DFT results

MoGeSi (I4mm), (110) surface, 11.6 Å film | DFT (PBE) | surface energy γ: 1.9 J/m2
Ni2GeSi (Pmm2), (110) surface, 4.6 Å film | DFT (PBE) | surface energy γ: 0.8 J/m2
(0001) hexagonal intermetallic LuAl3 surface (P63/mmc), 4.6 Å film | r2SCAN meta-GGA | surface energy γ: 1.3 J/m2
(001) rocksalt HfC surface, 4.7 Å film | DFT (PBE) | surface energy γ: 1.8 J/m2; vs expt.: HfC (phase not stated): mean surface energy = 1.825 J/m² (1773 K, multiphase equilibrium)
hexagonal iron germanide (Fe3Ge) (P63/mmc), (0001) slab, 6.1 Å film | SevenNet-l3i5 (machine-learned potential) | surface energy γ: 1.2 J/m2
GaAl2Sb2As (Imm2), (100) surface, 8.6 Å film | r²SCAN+D3(BJ) (remark: doubtful: it includes the strain energy of another functional's geometry) | surface energy γ: 0.8 J/m2
(100) tetragonal Ga5AsSb4 surface (I-4), 19.0 Å film | DFT (PBEsol) | surface energy γ: 0.7 J/m2
orthorhombic tungsten cobalt boride (W2CoB2) (Immm), (100) slab, 9.5 Å film | DFT-LDA (remark: doubtful: it includes the strain energy of another functional's geometry) | surface energy γ: 4.4 J/m2
(010) monoclinic CuGaSSe surface (Cc), 11.7 Å film | r2SCAN meta-GGA (remark: doubtful: it includes the strain energy of another functional's geometry) | surface energy γ: 0.5 J/m2
WMo2 (Fmmm), (001) surface, 13.3 Å film | PET-MAD-S 1.6 (machine-learned potential) | surface energy γ: 3.0 J/m2
Pd (Fm-3m), (001) surface, 7.8 Å film | DFT-LDA (remark: doubtful: it includes the strain energy of another functional's geometry) | surface energy γ: 2.2 J/m2; vs expt.: Pd (fcc, Fm-3m): mean surface energy = 2.1 J/m²
(11-20) rhombohedral TaNbCN surface (R3m), 9.4 Å film | optB88-vdW (remark: doubtful: it includes the strain energy of another functional's geometry) | surface energy γ: 3.0 J/m2
(11-20) WC-type NbN surface (P-6m2), 8.8 Å film | r2SCAN meta-GGA (remark: doubtful: it includes the strain energy of another functional's geometry) | surface energy γ: 3.2 J/m2
orthorhombic cadmium antimonide (CdSb) (Pbca), (001) slab, 8.5 Å film | DFT (PBEsol) | surface energy γ: 0.3 J/m2
trigonal copper gallium sulfide (CuGaS2) (P3m1), (11-20) slab, 5.7 Å film | DFT (PBE) | surface energy γ: 0.3 J/m2
Ga2NAs (P3m1), (11-20) surface, 5.4 Å film | r2SCAN meta-GGA (remark: doubtful: it includes the strain energy of another functional's geometry) | surface energy γ: 0.4 J/m2
(110) rocksalt ZrN surface, 9.7 Å film | PET-OMat-S (machine-learned potential) | surface energy γ: 2.3 J/m2
Al2SeS (Pmn21), (100) surface, 11.2 Å film | DFT-LDA (remark: doubtful: it includes the strain energy of another functional's geometry) | surface energy γ: 0.7 J/m2
(11-20) hexagonal intermetallic RuPt surface (P-6m2), 9.6 Å film | vdW-DF-cx (remark: doubtful: it includes the strain energy of another functional's geometry) | surface energy γ: 3.0 J/m2
orthorhombic zirconium titanium oxide (ZrTiO4) (Pmn21), (100) slab, 7.8 Å film | DFT (PBE) (remark: doubtful: it includes the strain energy of another functional's geometry) | surface energy γ: 0.4 J/m2
(100) monoclinic intermetallic AgIn surface (C2/m), 7.2 Å film | DFT (PBEsol) | surface energy γ: 0.6 J/m2
(110) half-Heusler HfPtGe surface, 8.6 Å film | DFT (PBEsol) | surface energy γ: 2.2 J/m2
(100) orthorhombic NiGe surface, 10.5 Å film | DFT (PBEsol) (remark: doubtful: it includes the strain energy of another functional's geometry) | surface energy γ: 2.1 J/m2
(110) CaC2-type GdC2 surface, 7.8 Å film | DFT (PBEsol) (remark: not the ground state) | surface energy γ: 0.7 J/m2